DFT results

formula & space group & case & method & remark & surface energy [J/m²] \\
\hline
Co$_{2}$CuGe$_{2}$ & P3m1, no. 156 & (10$\bar{1}$0)-oriented surface & DFT-r2SCAN & - & 1.35 \\
Cs$_{4}$Co$_{3}$F$_{10}$ & Cmce, no. 64 & (0 1 0)-oriented surface & DFT-r2SCAN & - & 0.19 \\
Sc$_{2}$NiSi & P2$_{1}$/m, no. 11 & (0 1 2)-oriented surface, without spin polarization & DFT-r2SCAN & - & 1.38 \\
Li$_{2}$B$_{2}$S$_{5}$ & Cmcm, no. 63 & (0 1 1)-oriented surface & r2SCAN+rVV10 & - & 0.23 \\
Ti$_{5}$Si$_{2}$C$_{3}$ & R$\bar{3}$m, no. 166 & (01$\bar{1}$5)-oriented surface & DFT-r2SCAN & - & 2.25 \\
Nd$_{3}$Ni$_{2}$Al$_{5}$ & P4/mbm, no. 127 & (1 0 0)-oriented surface, without spin polarization & r2SCAN+rVV10 & - & 1.53 \\
CuSbTe & Pbcn, no. 60 & (0 1 1)-oriented surface & DFT-r2SCAN & - & 0.35 \\
Zn5In2Te8 & P2 & (111) surface & r2SCAN+rVV10 & may be polar & 0.54 \\